| Formula | Symmetry | Method | Remark | Specific surface energy [J m⁻²] |
|---|---|---|---|---|
| LiBa2BiO(211) | P4/mmm | r2SCAN+rVV10 | perhaps lowered by a distortion | 0.52 |
| NaAlGe3O8(02-21) | R-3m | r2SCAN meta-GGA | may be polar | 1.08 |
| K3TlTi2Nb2Te8(0001) | P-3m1 | r2SCAN meta-GGA | - | 0.18 |
| NaLiHgO2(201) | P4/nmm | r2SCAN meta-GGA | - | 0.18 |
| Na2YbMgS3(103) | Pnma | r2SCAN meta-GGA | - | 0.63 |
| Ce2H4Se(10-11) | R-3m | r2SCAN meta-GGA | - | 0.69 |
| Zr3N(20-21) | P6_322 | r2SCAN meta-GGA | - | 2.08 |
| SrCaSi(201) | Pnma | r2SCAN meta-GGA | - | 0.49 |
| MgIn(100) | I4_1/a | r2SCAN meta-GGA | - | 0.49 |
| Sr3MgAs6O18I2(0001) | R3 | r2SCAN+rVV10 | - | 0.08 |
| GaGe2Bi(001) | I-42d | r2SCAN+rVV10 | - | 0.74 |
| rhombohedral LaAlO3(01-18) | - | r2SCAN meta-GGA | - | 1.59 |